Formula; Case; Method; E_vac − E_CBM [eV]
Sn2S3Se; Zr_Sn (next to 5 S and 1 Se) in a sheet, site fraction 1/12; PBEsol; 5.54